Calculated properties

According to rev-vdW-DF2, In2TeSe (Cm) (+1.12% shear strain between [001] and [010]) has an elastic strain energy of 0.242 meV per atom and a stress in shear of 0.211 GPa.